Within DFT-r2SCAN, BaAuTl<sub>2</sub>Bi [Cmcm, no. 63] is found to have a calculated E<sub>gap</sub> of 0.00 eV.
Within DFT-HSE06, Na2CdSe2 [P-4m2] is found to have a calculated E<sub>gap</sub> of 1.87 eV.